First-principles data

HgCd4S4Te (Cm), (001) plane strained biaxially by -1.6% by HSE => a 13.90 Å, b-axis length 4.202 Å, unit-cell edge length c 10.48 Å, D_calc 5.576 g/cm³, mean nearest-neighbour distance 2.570 Å, minimum first-shell distance around S 2.538 Å
Sc2SnTe4 (R-3m) by r2SCAN+rVV10 => electronic density of states near the Fermi level (within about 0.2 eV) 0.778 states/eV per atom